First-principles data

rev-vdW-DF2 run on MgO2Sn (Aem2) finished: theoretical smallest direct gap = 1.786 eV